HSE06 predicts that SrNb2O4 [Pbcm] has a theoretical band gap of 1.91 eV. G0W0@r2SCAN predicts that Ca2O7P2 [C2/c] has a theoretical band gap by G0W0 of 8.77 eV. As measured, Ca2O7P2 (phase not stated) has an optical gap of 8.3 eV. r2SCAN gives Al4As2CsRu6 [P4/mmm] a formation energy of -0.52 eV/atom. r2SCAN+U gives Zn2MnFe3O8 [C2/m] a bulk modulus of 180 GPa. r2SCAN gives ordered SiTe1.25Se0.75 [I-4c2] a magnetic moment of 0.00 μB/atom. HSE06 gives BaBiNO5 [Cm] a theoretical least direct gap of 3.54 eV and a theoretical band gap with spin-orbit coupling of 3.37 eV. HSE06 gives MgNi7O16Ti4 [R-3m] a density of 5.06 g/cm³ and an energy above competing phases of 0 meV/atom. r2SCAN gives the (102) CoGa4GeTi surface [P4/mmm] (NSP calculation) a surface energy of 0.81 J/m2.